| Crystal | Symmetry | System | Theory | Result | experimental value |
|---|---|---|---|---|---|
| rutile niobium dioxide | P42/mnm | - | LDA | theoretical density 6.052 g/cm3; mean nearest-neighbour distance 1.999 Å; a-axis lattice constant 4.886 Å; lattice constant c 2.871 Å; average of the 6 shortest interatomic distances from the Nb site 2.030 Å | density 5.9 g/cm³ (rutile type), a = 4.84 Å (rutile) |
| Bi3 K5 Sr2 | I4/mmm | - | r2SCAN | theoretical density 3.777 g/cm3; mean nearest-neighbour distance 3.600 Å; a-axis lattice constant 5.807 Å; lattice constant c 26.02 Å; mean first-shell distance ⟨R⟩ for the K site 3.904 Å | - |
| F5 Li1 Mn1 | C2/c | - | PBE+U | formation energy from the elements -2.7 eV per atom | - |
| MgCu2O3 | P3m1 | at 16 GPa | PBEsol | a-axis lattice constant 3.121 Å; lattice constant c 7.333 Å; theoretical density 5.351 g/cm3; mean nearest-neighbour distance 1.877 Å; average of the 4 shortest interatomic distances from the Cu site 1.886 Å | - |
| Cd4 Ge1 O12 Si1 Sn2 | R3 | constrained to the Zn4Sn2SiGeO12 lattice | PBE | mean nearest-neighbour distance 1.908 Å; average of the 3 shortest interatomic distances from the Cd site 2.130 Å | - |
| Mo3 Re1 S8 | Imm2 | - | LDA | volume per atom 17 Å³ per atom | - |
| GaTe | - | sheet | PBEsol+D3 | computed band-gap energy 1.6 eV | - |
| Cr1 F5 O1 V1 | P1 | - | r2SCAN | net magnetic moment μ 0.2 Bohr magnetons per atom | - |